DFT results

Within MACE-MPA-0 (machine-learned potential), Si₃C [P3m1] (at 1.5 GPa) is found to have a volume per atom of 14 A^3/atom.

Within GGA-PBE, PbCuTe₂ [P4/mmm] is found to have an E_form of 0.1 eV/atom.

MoReTe₄ [P6̄m2] was studied in DFT-LDA, where its density of electronic states g(E) within roughly 0.2 eV on either side of the Fermi level equals 0.662 states/eV per atom.

GdAgS₂ [R3m] was studied in LAK, where its total magnetic moment per atom equals 1.8 μB per atom.